According to GGA-PBEsol, SiC [F-43m, No. 216] (compression ∥ [111], all other σij = 0) has a compressive load per unit instantaneous area at 0.8% axial shortening of 4.31 GPa, a compressive load per unit instantaneous area at 2% axial shortening of 11.0 GPa, a compressive load per unit instantaneous area at 4% axial shortening of 22.7 GPa, a compressive load per unit instantaneous area at 6% axial shortening of 34.8 GPa, a compressive load per unit instantaneous area at 8% axial shortening of 47.3 GPa and a compressive load per unit instantaneous area at 10% axial shortening of 59.9 GPa.
At the transition-state theory on r2SCAN+rVV10 level, the reaction NH3 → NH2* + H* (dissociative adsorption) on bare Ag(111) facet (1.15 nm² slab cell) (remark: this method missed its lab check on barriers) shows a log10 k (s⁻¹) for barrier crossing from the adsorbed state, 300 °C of -5.1 and a log10 k (s⁻¹) for barrier crossing from the adsorbed state, 400 °C of -2.6.
At the HSE06 on r2SCAN geometries level, InAlP2 (space group P-4m2) with 12.5% of the Al atoms replaced by Mg (1.4×10²¹ cm⁻³) (non-SOC calculation, ordered alloy host at its undoped r2SCAN lattice constants, periodic neutral impurity array) (remark: not checked against measurements) shows an energy of the VBM above the Fermi level for the undoped host at the same hole concentration, assuming rigid bands of 0.306 eV and a D(EF) for rigid bands of the pure host at matched hole density of 9e+21 per eV per cm³.
At the r2SCAN meta-GGA level, an O atom (bonded to 2 In and 1 Ga; 3.40 Å from the defect) at interstitial H (charge +1; as a hydroxyl; nearest metals In at 2.7 Å, In at 2.7 Å, In at 2.8 Å, Ga at 3.0 Å and Ga at 3.4 Å) in amorphous InGaO_x (In/Ga = 1/1) (remark: not checked against measurements; a learned potential made the glass; without the cell's charged background, about 0.2 eV higher per unit of positive charge; with the core hole its sign may differ) shows an initial-state contribution to the O 1s binding energy shift from the average over O atoms in the defect-free film of -0.05 eV and an O 1s binding energy shift in the initial-state approximation, relative to the same atom without the defect of 0.19 eV.
According to ωB97M-V//ωB97X-D3(BJ), gaseous TiCl2(hmds) (name: (bis(trimethylsilyl)amido)dichlorotitanium) (remark: not checked against measurements) has an electron affinity (adiabatic) of 1.56 eV.
According to r2SCAN+rVV10, an O atom (in a molecule with no bond to the surface; bonded to H and O; accepting an H bond from O, donating an H bond to O) of intact adsorbed H2O2 on hydroxylated α-Al2O3(0001) (15.3 bridging OH/nm²) (coverage = 0.73/nm2) has an O-H bond distance of 1.01 Å, a d(O–O) of 1.45 Å, a H-to-acceptor distance in the hydrogen bond received from oxygen of 2.05 Å, a H-to-acceptor separation in the H bond donated to oxygen of 1.58 Å and a vertical distance above the highest heavy atom of the adsorbate-free surface of 2.4 Å.
According to PW6B95-D3(BJ)//ωB97X-D3(BJ), the gas-phase insertion reaction of GeH2 with Ga(CH3)3 giving Ga(GeH2CH3)(CH3)2 has a ΔHr(T = 298 K) of -182.8 kJ/mol.
At the HSE06 hybrid DFT level, the sulfur-sulfur pair (SO–SO) in β-Ga2O3 (energetically preferred configuration in each charge state) (remark: the pair may not be bound; its two charges lie on unlike sites or axes; not checked against measurements) shows an ε(2+/0) − Ev of 2.12 eV, a pressure dependence of the (+2/0) level above EV, d(ET − EV)/dP of 8 meV/GPa and a pressure coefficient of the (+2/0) transition level relative to the conduction band, as depth below the CBM of 38 meV/GPa.
According to rev-vdW-DF2, substitutional defect Zn_Hf in an unsupported 1T-HfS2 sheet one monolayer thick (remark: not checked against measurements) has a formation energy when neutral (from hcp Zn and hcp Hf) of 5.28 eV.
According to r2SCAN+rVV10, a 4-atom Re cluster on β-Si3N4(10-10) with 4.5 NH2 and 4.5 NH per nm² (lowest form found, unreacted with the surface) (remark: this method missed its lab check; may include a change of the surface itself; rests on an intact structure that is metastable against reacting with the surface) has an average adatom–adatom binding energy per atom of the cluster, isolated-adatom reference (positive = attractive) of 3.40 eV, a detachment energy of one atom to an isolated adatom of 5.44 eV, an E/atom above the bulk metal of 3.80 eV, a per-atom atomisation energy of the adsorbed cluster into gas-phase atoms, leaving the clean slab of 4.16 eV and an energy to split into supported clusters of 2 and 2 atoms of 5.55 eV.
At the PBE0-D3(BJ)//ωB97X-D3(BJ) level, the gas-phase dissociative ionization e⁻ + BMe3(PMe3) → BMe3⁺ + PMe3 + 2 e⁻ (remark: not checked against measurements) shows a thermodynamic threshold (T = 0 K) of 10.44 eV.
At the r2SCAN molecular dynamics level, a knocked-on gallium atom in GaSb [F-43m, No. 216] (144-atom simulation box at 0 K, 4 bonded Sb neighbours, knock-on along [-1 0.15 0.55] at 46° to the direction towards one of them, Sb atom 4.9 Å forward along the recoil axis and 1.2 Å off it) (remark: not checked against measurements; the atoms were still rearranging at a trajectory's end) shows a stored energy E_stored of the relaxed displacement damage from a primary knock-on atom of 24.8 eV of 1.40 eV.
At the r2SCAN+rVV10 level, hexafluoroacetylacetone (enol) adsorbed on Si(100)-(2×1), with one NH2 and one H on each dimer, and every NH2 on the same side of the row (coverage 0.85 per nm², intact) (remark: not checked against measurements; at best metastable, as a reacted form is lower in r2SCAN+rVV10) shows an electronic adsorption energy ΔE_ads, exothermic negative of -0.63 eV.
According to DD-PBE0 on HSE06 geometries, the hafnium-carbon pair (HfAl–CN) in wurtzite AlN [P6_3mc, No. 186] (charge +1, spin 1/2, about C3v symmetry, nucleus: Hf with 3 N at 2.02 to 2.03 Å and 1 C at 2.09 Å, part of the defect, 2.09 Å from the atom with the most spin) (remark: the isotropic part lacks core polarization) has a Hf-177 isotropic HFCC of 366 MHz and a dipolar ¹⁷⁷Hf hyperfine coupling constant T (A∥ = a_iso + 2T) of 23.0 MHz.
According to HSE06+D3(BJ)//r2SCAN+rVV10, palladium cluster (n = 6) on a monolayer MoSe2 support (best structure from the search, no reaction with the substrate) (remark: the same calculation in r2SCAN+rVV10 missed its lab check) has an average adatom–adatom binding energy per atom of the cluster, isolated-adatom reference (positive = attractive) of 0.23 eV, a per-atom atomisation energy of the adsorbed cluster into gas-phase atoms, leaving the clean slab of 2.44 eV and an energy to split into supported clusters of 4 and 2 atoms of 0.72 eV.
At the rev-vdW-DF2 level, the surface reaction H2O* → OH* + H* over θ-CuAl2(101) (Al/Cu termination) (remark: not checked against measurements) shows a reaction energy E_rxn, non-interacting separate adsorbates of -0.88 eV.